Computed values

## In3GaP3Sb (Amm2)
DD-PBE0 results
calculated max. energy gap near E_F: 0.611 eV
calculated energy gap between occupied and unoccupied states: 0.611 eV

## AgH₃NBr (P2₁/m), Hg dopant on an Ag site, 1 out of 8
DD-PBE0 results
remark: doubtful
calculated max. energy gap near E_F: 1.886 eV

## Hg₂GeSe₄ (I4̄)
PBEsol0 results
calculated max. energy gap near E_F: 1.946 eV
calculated energy gap between occupied and unoccupied states: 1.946 eV
expt.: band gap = 1.17 eV (low-temperature tetragonal)

## Ca₈AuBi₅ (I4̄), Na dopant on a Ca site (site 1 of 2), 6.25% Na substitution
HSE06 results
calculated max. energy gap near E_F: 0.731 eV
calculated energy gap between occupied and unoccupied states: 0.000 eV